DFT results

Calculations on CHC(CF3)O* + O* → CC(CF3)O* + OH* on Ru(0001) with harmonic transition-state theory on r2SCAN+rVV10//rev-vdW-DF2 (remark: the same calculation in rev-vdW-DF2 missed its lab check on barriers) yield a log₁₀(k_1/s⁻¹), forward step, per site with θ = 1 for each adsorbed reactant, T = 200 °C of -3.6, a log₁₀(k_1/s⁻¹), forward step, per site with θ = 1 for each adsorbed reactant, T = 300 °C of -0.6, a log₁₀(k_1/s⁻¹), forward step, per site with θ = 1 for each adsorbed reactant, T = 400 °C of 1.5 and a log10 of the reverse reaction rate per site in s⁻¹ at unit coverages and 300 °C of 4.2.
Calculations on the reaction H2* → 2 H* on Si-terminated CoSi2(111) precovered with 16.1 Si per nm² (in-plane cell area 1.12 nm²) with harmonic transition-state theory on optB88-vdW//rev-vdW-DF2 (remark: the same calculation in rev-vdW-DF2 missed its lab check on clean surfaces' barriers) yield a log10 k_fwd (s⁻¹) at 200 °C of 1.5, a log10 k_fwd (s⁻¹) at 300 °C of 2.8, a log10 k_fwd (s⁻¹) at 400 °C of 3.7, a log10 of the reverse reaction rate per site in s⁻¹ at unit coverages and 300 °C of 0.0 and a reactive sticking coefficient at 300 °C (log10) of -8.3.
With harmonic transition-state theory on RPBE//rev-vdW-DF2, we obtain for CH3CO* dissociation to CH2CO* + H* at the (111) surface of nickel a log10 k_fwd (s⁻¹) at 200 °C of 3.6, a log10 k_fwd (s⁻¹) at 300 °C of 5.1, a log10 k_fwd (s⁻¹) at 400 °C of 6.2 and a log10 of the reverse reaction rate per site in s⁻¹ at unit coverages and 300 °C of 8.4.
Calculations on the surface reaction NH3(ads) + I(ads) → NH2(ads) + HI(ads) on N-terminated ε-TaN(10-11) with harmonic transition-state theory on RPBE//rev-vdW-DF2 yield a log₁₀(k_1/s⁻¹), forward step, per site with θ = 1 for each adsorbed reactant, T = 200 °C of -11.2, a log₁₀(k_1/s⁻¹), forward step, per site with θ = 1 for each adsorbed reactant, T = 300 °C of -7.1, a log₁₀(k_1/s⁻¹), forward step, per site with θ = 1 for each adsorbed reactant, T = 400 °C of -4.2 and a log10 of the reverse reaction rate per site in s⁻¹ at unit coverages and 300 °C of 4.4.
With harmonic transition-state theory on RPBE//rev-vdW-DF2, we obtain for the reaction MoH2Cp2* → MoH2(Cp)* + (Cp)* on Si-terminated hexagonal MoSi2(10-11) (remark: DFT didn't follow the whole path) a log10 k_fwd (s⁻¹) at 200 °C of 2.3, a log10 k_fwd (s⁻¹) at 300 °C of 4.3, a log10 k_fwd (s⁻¹) at 400 °C of 5.7, a log10 of the reverse reaction rate per site in s⁻¹ at unit coverages and 300 °C of -8.0 and a reactive sticking coefficient at 300 °C (log10) of -13.5.
With harmonic transition-state theory on r2SCAN+rVV10//rev-vdW-DF2, we obtain for the reaction Al(CH3CH(CH2)CH3)(iPr-amd)* → Al(iPr-amd)* + CH3CH(CH2)CH3* on Al-terminated θ-CuAl2(001) (iPr-amd: N,N'-diisopropylacetamidinate) (remark: the same calculation in rev-vdW-DF2 missed its lab check on barriers; the saddle has no imaginary mode on a rigid slab) a log10 k_fwd (s⁻¹) at 200 °C of 6.8, a log10 k_fwd (s⁻¹) at 300 °C of 7.9, a log10 k_fwd (s⁻¹) at 400 °C of 8.7 and a log10 of the reverse reaction rate per site in s⁻¹ at unit coverages and 300 °C of 8.7.
Calculations on Rh(CH2CHCH2)(CO)2* dissociation to Rh(CH2CHCH)(CO)2* + H* at the (211) surface of rhodium with harmonic transition-state theory on RPBE//rev-vdW-DF2 yield a log10 k_fwd (s⁻¹) at 200 °C of 9.0, a log10 k_fwd (s⁻¹) at 300 °C of 9.7, a log10 k_fwd (s⁻¹) at 400 °C of 10.2, a log10 of the reverse reaction rate per site in s⁻¹ at unit coverages and 300 °C of 8.6 and a reactive sticking coefficient at 300 °C (log10) of 0.0.
Calculations on the reaction BF* + H* → HF* + B* on Mo(321) with harmonic transition-state theory on r2SCAN+rVV10//rev-vdW-DF2 (remark: the same calculation in rev-vdW-DF2 missed its lab check on barriers; only an estimate, as no saddle converged) yield a log₁₀(k_1/s⁻¹), forward step, per site with θ = 1 for each adsorbed reactant, T = 200 °C of -5.3, a log₁₀(k_1/s⁻¹), forward step, per site with θ = 1 for each adsorbed reactant, T = 300 °C of -1.9, a log₁₀(k_1/s⁻¹), forward step, per site with θ = 1 for each adsorbed reactant, T = 400 °C of 0.5 and a log10 of the reverse reaction rate per site in s⁻¹ at unit coverages and 300 °C of 13.1.
With harmonic transition-state theory on RPBE//rev-vdW-DF2, we obtain for SiH3SiH(ads) → SiH3(ads) + SiH(ads) on TiSi(210) (Si termination, cell axes b < c < a) a log10 k_fwd (s⁻¹) at 200 °C of 7.4, a log10 k_fwd (s⁻¹) at 300 °C of 8.3, a log10 k_fwd (s⁻¹) at 400 °C of 9.0 and a log10 of the reverse reaction rate per site in s⁻¹ at unit coverages and 300 °C of 10.2.
With harmonic transition-state theory on rev-vdW-DF2, we obtain for the loss of one H atom from adsorbed AlH3 to the Al/Ir-terminated IrAl(110) surface, leaving AlH2* and H* (remark: this method missed its lab check on barriers; a bond is so stretched that an adsorbate may be little more than its pieces) a log10 k_fwd (s⁻¹) at 200 °C of 12.3, a log10 k_fwd (s⁻¹) at 300 °C of 12.5, a log10 k_fwd (s⁻¹) at 400 °C of 12.6 and a log10 of the reverse reaction rate per site in s⁻¹ at unit coverages and 300 °C of 10.1.
With harmonic transition-state theory on optB88-vdW//rev-vdW-DF2, we obtain for the reaction Al(CH3)3* → Al(CH3)2* + CH3* on Al/Ni-terminated NiAl(110) precovered with 1.2 iPr-amd per nm² (1.64 nm² cell, iPr-amd: N,N'-diisopropylacetamidinate) (remark: the same calculation in rev-vdW-DF2 missed its lab check on clean surfaces' barriers; the saddle has no imaginary mode on a rigid slab; may be too fast, as any rise to the separated fragments isn't counted) a log10 k_fwd (s⁻¹) at 200 °C of 9.9, a log10 k_fwd (s⁻¹) at 300 °C of 10.4, a log10 k_fwd (s⁻¹) at 400 °C of 10.8 and a log10 of the reactive sticking probability at 300 °C, assuming no blocking by the layer of -3.2.
With harmonic transition-state theory on rev-vdW-DF2, we obtain for the surface reaction SiHI* → SiI* + H* on the Si-terminated MnP-type RhSi(011) surface (axes b < a < c) (remark: this method missed its lab check on barriers) a log10 k_fwd (s⁻¹) at 200 °C of 10.1, a log10 k_fwd (s⁻¹) at 300 °C of 10.5, a log10 k_fwd (s⁻¹) at 400 °C of 10.9 and a log10 of the reverse reaction rate per site in s⁻¹ at unit coverages and 300 °C of 11.7.
Calculations on the reaction Cu(hfac)2* + O* → Cu(CF3C(O)CC(CF3)O)(hfac)* + OH* on Cu(111) (hfac: hexafluoroacetylacetonate) with harmonic transition-state theory on optB88-vdW//rev-vdW-DF2 (remark: the same calculation in rev-vdW-DF2 missed its lab check on barriers) yield a log₁₀(k_1/s⁻¹), forward step, per site with θ = 1 for each adsorbed reactant, T = 200 °C of 5.8, a log₁₀(k_1/s⁻¹), forward step, per site with θ = 1 for each adsorbed reactant, T = 300 °C of 7.0, a log₁₀(k_1/s⁻¹), forward step, per site with θ = 1 for each adsorbed reactant, T = 400 °C of 7.9 and a log10 of the reverse reaction rate per site in s⁻¹ at unit coverages and 300 °C of 5.9.
With harmonic transition-state theory on optB88-vdW//rev-vdW-DF2, we obtain for the breakup of surface-bound SiHBr3 into surface-bound SiBr3 and H fragments on (021)-oriented, Si-terminated C49 TiSi2 (crystal axes chosen so that a < c < b) (remark: the same calculation in rev-vdW-DF2 missed its lab check on barriers) a log10 k_fwd (s⁻¹) at 200 °C of 10.9, a log10 k_fwd (s⁻¹) at 300 °C of 11.2, a log10 k_fwd (s⁻¹) at 400 °C of 11.4, a log10 of the reverse reaction rate per site in s⁻¹ at unit coverages and 300 °C of 3.4 and a reactive sticking coefficient at 300 °C (log10) of -1.3.
Calculations on the reaction Co(Me-amd)* → Co(CH3NC(CH3)NCH2)* + H* on Al/Co-terminated CoAl(110) (Me-amd: N,N'-dimethylacetamidinate) with harmonic transition-state theory on RPBE//rev-vdW-DF2 yield a log10 k_fwd (s⁻¹) at 200 °C of 10.0, a log10 k_fwd (s⁻¹) at 300 °C of 10.5 and a log10 k_fwd (s⁻¹) at 400 °C of 10.9.
With harmonic transition-state theory on RPBE//rev-vdW-DF2, we obtain for the reaction Ni(CH3CH(CH3)NC(CH2)NCH(CH3)CH3)(iPr-amd)* → Ni(iPr-amd)* + CH3CH(CH3)NC(CH2)NCH(CH3)CH3* on Si-terminated NiSi2(111) (iPr-amd: N,N'-diisopropylacetamidinate) (remark: close to its periodic image, so may depend on the cell's size) a log10 k_fwd (s⁻¹) at 200 °C of 11.8, a log10 k_fwd (s⁻¹) at 300 °C of 12.0, a log10 k_fwd (s⁻¹) at 400 °C of 12.1 and a log10 of the reverse reaction rate per site in s⁻¹ at unit coverages and 300 °C of -7.4.
Calculations on the reaction CH3CCHC* → CH2CCHC* + H* on Co/Si-terminated CoSi(100) with harmonic transition-state theory on RPBE//rev-vdW-DF2 yield a log10 k_fwd (s⁻¹) at 200 °C of 4.2, a log10 k_fwd (s⁻¹) at 300 °C of 5.7, a log10 k_fwd (s⁻¹) at 400 °C of 6.8 and a log10 of the reverse reaction rate per site in s⁻¹ at unit coverages and 300 °C of 10.2.
With harmonic transition-state theory on rev-vdW-DF2, we obtain for the surface reaction NH3* → NH2* + H* on the (111) face of iridium at an initial methylcyclopentadienyl (MeCp) coverage of 1.2 nm⁻² (in-plane cell area 1.61 nm²) (remark: this method missed its lab check on clean surfaces' barriers) a log10 k_fwd (s⁻¹) at 200 °C of 1.4, a log10 k_fwd (s⁻¹) at 300 °C of 3.4, a log10 k_fwd (s⁻¹) at 400 °C of 4.8 and a log10 of the reverse reaction rate per site in s⁻¹ at unit coverages and 300 °C of 6.4.
Calculations on the reaction CH3CH2I* → C2H5* + I* on Co(0001) with harmonic transition-state theory on rev-vdW-DF2 (remark: this method missed its lab check on barriers; the barrier may be too low, as DFT didn't follow the whole path) yield a log10 k_fwd (s⁻¹) at 200 °C of 11.4, a log10 k_fwd (s⁻¹) at 300 °C of 11.8, a log10 k_fwd (s⁻¹) at 400 °C of 12.0, a log10 of the reverse reaction rate per site in s⁻¹ at unit coverages and 300 °C of 0.6 and a reactive sticking coefficient at 300 °C (log10) of 0.0.
With harmonic transition-state theory on optB88-vdW//rev-vdW-DF2, we obtain for the loss of one H atom from adsorbed Ti(NH3)Cl to the N/Ti-terminated TiN(100) surface, leaving Ti(NH2)Cl* and H* (remark: the same calculation in rev-vdW-DF2 missed its lab check on barriers) a log10 k_fwd (s⁻¹) at 200 °C of 8.5, a log10 k_fwd (s⁻¹) at 300 °C of 9.1, a log10 k_fwd (s⁻¹) at 400 °C of 9.5 and a log10 of the reverse reaction rate per site in s⁻¹ at unit coverages and 300 °C of 0.4.
With harmonic transition-state theory on rev-vdW-DF2, we obtain for Cl atom transfer from adsorbed SiCl3F to the Si-terminated NbSi2(10-12) surface, leaving SiCl2F* (remark: this method missed its lab check on barriers) a log10 k_fwd (s⁻¹) at 200 °C of 6.8, a log10 k_fwd (s⁻¹) at 300 °C of 7.8, a log10 k_fwd (s⁻¹) at 400 °C of 8.4, a log10 of the reverse reaction rate per site in s⁻¹ at unit coverages and 300 °C of -1.6 and a reactive sticking coefficient at 300 °C (log10) of -5.3.
Calculations on H atom transfer from adsorbed CH3 to the Si-terminated TaSi2(10-12) surface, leaving CH2* with harmonic transition-state theory on r2SCAN+rVV10//rev-vdW-DF2 (remark: the same calculation in rev-vdW-DF2 missed its lab check on barriers) yield a log10 k_fwd (s⁻¹) at 200 °C of 4.9, a log10 k_fwd (s⁻¹) at 300 °C of 6.3 and a log10 k_fwd (s⁻¹) at 400 °C of 7.3.
With harmonic transition-state theory on r2SCAN+rVV10//rev-vdW-DF2, we obtain for the reaction Si3H8* → SiH3SiHSiH3* + H* on Ni/Si-terminated NiSi(010) (axes b < a < c) (remark: the same calculation in rev-vdW-DF2 missed its lab check on barriers; an adsorbate has partly split; further bonds break past the saddle) a log10 k_fwd (s⁻¹) at 200 °C of 11.1, a log10 k_fwd (s⁻¹) at 300 °C of 11.4 and a log10 k_fwd (s⁻¹) at 400 °C of 11.7.
With harmonic transition-state theory on r2SCAN+rVV10//rev-vdW-DF2, we obtain for Br atom transfer from adsorbed TaBr3 to the Al-terminated Al3Ta(110) surface, leaving TaBr2* (remark: the same calculation in rev-vdW-DF2 missed its lab check on barriers) a log10 k_fwd (s⁻¹) at 200 °C of 9.1, a log10 k_fwd (s⁻¹) at 300 °C of 9.7, a log10 k_fwd (s⁻¹) at 400 °C of 10.1 and a log10 of the reverse reaction rate per site in s⁻¹ at unit coverages and 300 °C of 9.0.
With harmonic transition-state theory on rev-vdW-DF2, we obtain for the reaction Ir(acac)* → Ir(CH3C(O)CHC(CH2)O)* + H* on Si-terminated IrSi(011) (axes b < a < c) (acac: acetylacetonate) (remark: this method missed its lab check on barriers) a log10 k_fwd (s⁻¹) at 200 °C of 6.3, a log10 k_fwd (s⁻¹) at 300 °C of 7.2, a log10 k_fwd (s⁻¹) at 400 °C of 8.0 and a log10 of the reverse reaction rate per site in s⁻¹ at unit coverages and 300 °C of 7.2.
With harmonic transition-state theory on optB88-vdW//rev-vdW-DF2, we obtain for SiHF3* → SiHF2* + F* on the Si-terminated tetragonal WSi2(112) surface (remark: the same calculation in rev-vdW-DF2 missed its lab check on barriers) a log10 k_fwd (s⁻¹) at 200 °C of 2.9, a log10 k_fwd (s⁻¹) at 300 °C of 4.4, a log10 k_fwd (s⁻¹) at 400 °C of 5.5, a log10 of the reverse reaction rate per site in s⁻¹ at unit coverages and 300 °C of -2.7 and a reactive sticking coefficient at 300 °C (log10) of -8.4.